Simulation summary

compound  system  method  net magnetic moment μ [μB per atom]
SrFeCoSi2  film, in (100) orientation,, about 12 Å thick, with Ca for the outermost Sr  PBEsol  0.13